Calculated properties

Calculations on Zn4IrCu in I4/mmm with r²SCAN yield an E_form of -0.2 eV per atom.